one-shot HSE06 on r2SCAN+rVV10 orbitals and geometries run on free-standing HfO₂ slab (parent phase: monoclinic P21/c, orientation: (110), cation layers: 8), clean film held at -1.5% biaxial lattice strain (remark: not checked against measurements; the k-mesh can miss a band edge) finished: ionization energy averaged over both surfaces = 6.77 eV, electron affinity referenced to the mean vacuum level of the two surfaces = 1.48 eV, calculated band gap (counting any surface states) = 5.29 eV
r2SCAN+rVV10 run on a free-standing (011) film of 4 cation layers cut from polar orthorhombic (Pca21) ZrO2, polar axis c, 1×2 cell, with 1 × (O²⁻ added on the positive face and O²⁻ taken off on the negative face) per 76 Å² cell, faces named by its polarization as cut (remark: not checked against measurements; the film left that phase as it relaxed, and what it became depends on the search; the k-mesh can miss a band edge) finished: surface ionization energy at the positive end of the polarization = 6.58 eV, ionization potential of the negatively polarized surface = 5.87 eV, P+ surface electron affinity = 2.77 eV, electron affinity (EA) on the face with negative polarisation charge = 2.05 eV, calculated band gap (counting any surface states) = 3.82 eV